Calculated properties

[r²SCAN+rVV10] isolated Cu adatom at the A step of stepped Mg(0001) (square microfacet) (remark: the adatom is metastable, as it's lower once it enters or rearranges the surface): first-neighbour Mg distance at the step foot = 2.53 Å, absolute value of the Hirshfeld magnetic moment at the step's foot = 0.00 μB